First-principles data

MnYB2 (Pnma), j: 0.95, double counting: fixed, kelvin: 600 by r2SCAN+DMFT at 600 K with J = 0.95 eV and a fixed double counting → proportion of states on the magnetic ions at the poorer edge of the DMFT band gap, defined as 0 if the gap is absent or set by a broad band 0.00 %
Al2NiGeO6 (R3) by r2SCAN+U (remark: the magnetic order is undecided) → saturation magnetisation μ_0M_s 0.00 T, energetic preference for ferromagnetism over the lowest-lying alternative ordering -0.4 meV per magnetic atom
HfRaSe3 (P63/mmc) by DFT-r2SCAN → density 7.21 g/cm3, E_coh per atom 4.96 eV atom⁻¹
AlLiSi2C3 (P63/mmc) by DD-r2SCANH → smallest vertical gap relative to the band gap Eg, both from DD-r2SCANH 0.67 eV
In23CuSb8S48 (Pm) by HSEsol → calculated bandgap energy 0.8 eV
KV2O5 (C2/m) by DFT-r2SCAN → density 3.65 g/cm3, E_coh per atom 5.62 eV atom⁻¹
Al2SrBaGe2N6 (Pc) by DFT-HSE06 → calculated bandgap energy 4.1 eV
V5Si3 (pentavanadium trisilicide) (I4/mcm) by DFT-r2SCAN → ΔEf -0.6 eV atom⁻¹ [experimental value: formation enthalpy = -462.6 kJ/mol (tetragonal)]
NiCu11Ge4 (P21/m) by DFT-HSE06 → density 8.65 g/cm3, energy relative to competing phases 18 meV/atom
Al2CS (Pm) by DFT-r2SCAN → mean atomic volume 15 Å³/atom
yttrium hypocarbide electride(10-17) (R-3m) by r2SCAN+rVV10 → surface energy per unit area 1.2 J/m^2
Ca4In2Te5 (P-3m1) by DFT-r2SCAN → density 4.64 g/cm3, energy relative to competing phases 45 meV/atom, E_coh per atom 3.67 eV atom⁻¹
olivine-type InLiSiO4 by DFT-HSE06 → calculated direct band gap 5.12 eV, calculated band gap in the presence of spin-orbit coupling 5.10 eV, density 4.59 g/cm3, energy relative to competing phases -8 meV/atom
Zn3CuMg2(10-11) (R-3m) by DFT-r2SCAN → surface energy per unit area 1.2 J/m^2
Ga2Zr(011) (Imma) by DFT-r2SCAN → surface energy per unit area 1.4 J/m^2
Mg10Zn10Ge2Si18AsN39 (P1) by DFT-r2SCAN → ΔEf -1.1 eV atom⁻¹
cubic boron monoarsenide (F-43m) by DFT-HSE06 → calculated direct band gap 4.11 eV, calculated band gap in the presence of spin-orbit coupling 1.75 eV [experimental value: smallest direct gap = 4.12 eV (298 K, ellipsometry), band gap = 1.82 eV (zincblende)]
Hf7N8 (R-3m), spin polarisation off by r2SCAN+rVV10 → ΔEf -1.9 eV atom⁻¹
W4TiC5 (P63/mmc) by DFT-r2SCAN → density 13.62 g/cm3, energy relative to competing phases -4 meV/atom, E_coh per atom 7.82 eV atom⁻¹, electronic density of states at the Fermi level N(EF) 0.12 per eV per atom
Ti6Zr2EuBa7O24 (R3m) by HSEsol → calculated bandgap energy 1.4 eV
Bi2Ta7Hf2Cs (P4/nmm) by a learned potential, on a structure that the potential relaxed and DFT didn't → equilibrium volume V0 from ML force field relaxation only (no DFT relaxation) 26.01 Å³/atom, formation energy from a machine-learning potential on its own relaxed structure without DFT relaxation -0.077 eV atom⁻¹, machine-learned force field energy above the hull of competing phases (MLFF-optimised geometry, not optimised by DFT) 73 meV/atom
Re2WRuNi2O11F (P-1) by DFT-r2SCAN → net spin moment 0.0 μB per atom
CH (P-3m1) by r2SCAN+D4 → mean atomic volume 6 Å³/atom
Sr5Li10Ge4SiO20 (C2) by DFT-HSE06 → calculated direct band gap 5.89 eV
Li2VO4H (P21) by r2SCAN+D4 → mean atomic volume 10 Å³/atom
Sr5Te2S3 (R-3m), neutral S vacancy by r2SCAN+rVV10 → total magnetic moment difference (cell with one vacancy minus perfect cell) 0.00 μB
Au2Zr6Ti3N8 (P63/mmc) by DFT-r2SCAN → density 8.36 g/cm3, energy relative to competing phases 138 meV/atom, E_coh per atom 6.52 eV atom⁻¹, electronic density of states at the Fermi level N(EF) 0.23 per eV per atom
LaBa2C10O3 (Pmmn) by DFT-r2SCAN → mean atomic volume 14 Å³/atom
Zr3Ni3As4 (I-43d) by r2SCAN+rVV10 → ΔEf -1.0 eV atom⁻¹
ScZn2CsS4 (P-3m1) by r2SCAN+rVV10 → mean atomic volume 22 Å³/atom
Zn5S3F4 (P-4m2) by DFT-r2SCAN → electronic part of the relative permittivity at the r²SCAN level 3.81
KPa3P4 (R-3m) by DFT-r2SCAN → mean atomic volume 25 Å³/atom